Calculated properties

Crystal; Space group; experiment; Method; Formation energy [eV per atom]
CsIr₂GeSi; I4mm; -; r2SCAN; -0.4
PbAu₂Cl₄; P4/mmm; -; HSE06; -0.7
Na₃Fe₅O₉; P1̄; -; r2SCAN+U; -1.7
V₅Si₃; I4/mcm; formation enthalpy = -110.5 kcal/mol, or -0.599 eV/atom (298 K); r2SCAN; -0.6